Computed values

Compound, Space group, Method, Theoretical band gap [eV]
MnLi5O3, "C2/m, monoclinic", DFT-PBE, 0.00